Calculated properties

At the RPA@r²SCAN level, InGa7 in I4/mmm shows a formation enthalpy of 0.10 eV/atom.

At the PBEsol level, SnSi6C in Cm shows a formation enthalpy of 0.19 eV/atom.